Simulation summary

LiFe2InGa2O8 in P2/m | r²SCAN+U | ΔEf: -1.86 eV per atom
Li₂CuAs(0001) surface in P6₃/mmc, slab: large | RPBE | Ead of H using RPBE: 0.19 eV | RPBE adsorption energy of CO: -0.28 eV | DFT-RPBE adsorption energy of atomic hydrogen minus that of CO: 0.47 eV
Cu₁₆Se₃S₅ in Pm | r²SCAN | density: 5.81 g/cm³ | energy above the convex hull of competing phases: 43 meV per atom | cohesive energy per atom: 3.68 eV per atom
ScCo3Al6Si2 in P6/mmm, (0001) surface | r²SCAN | work function φ: 4.17 eV
BaGaThTaN₃ in Cmcm | r²SCAN | mean atomic volume: 17.8 Å^3/atom
Zr₂Mo₃C₅(101̄0) surface in P6̄m2 | DFT-LDA | surface energy: 3.11 J m⁻²
TiClF₃ in I4₁/a | r²SCAN | net magnetic moment μ: 0.00 Bohr magnetons per atom
NiHf₃S₆ in Pnma | HSE | theoretical band-gap energy: 1.29 eV
Ta3AlC in Cmcm, (001) surface | r²SCAN | surface energy: 2.56 J m⁻²
TiTcGe in P6̄2m | r²SCAN | B0: 204 GPa
ZnGeP₂ in R3m | r²SCAN+rVV10 | ΔEf: -0.19 eV per atom [measured: ZnGeP2 (I-42d): formation enthalpy -96.7 kJ/mol, or -0.251 eV/atom]
Mg₄Sn₁₁Te₁₆ in P4/mmm | r²SCAN+rVV10 | ΔEf: -0.42 eV per atom